{"formula": "C on Si's site with added H near the interface of HfO2/SiO2 on Si0.75Ge0.25(001) strained to Si", "case": "3.1 Å into the Si0.75Ge0.25 from interface 1, the upper (001) face of Si0.75Ge0.25 against SiO2", "xc": "DFT-r2SCAN", "remark": "one site in one model; not checked against measurements", "binding energy (positive if bound) relative to interstitial H 6.6 Å into the Si0.75Ge0.25 (Fermi level at the VBM of Si0.75Ge0.25) [eV]": 1.12, "binding energy (positive if bound) relative to interstitial H 6.6 Å into the Si0.75Ge0.25 (Fermi level at mid-gap of Si0.75Ge0.25) [eV]": 1.40, "binding energy (positive if bound) relative to interstitial H 6.6 Å into the Si0.75Ge0.25 (Fermi level at the CBM of Si0.75Ge0.25) [eV]": 1.24}